Within ωB97M-V/SMD//B3LYP-D4 with no outer waters, aqueous [VOF(OH)(H2O)3] (distorted octahedral, doublet) is found to have a WBI of the V-F bond of 0.47, a Wiberg bond index for V–O(oxido) of 1.98, a Wiberg index for the vanadium–hydroxide bond of 0.62, a minimum vanadium–water Wiberg bond index of 0.10 and a WBI_max(V–OH₂) of 0.31.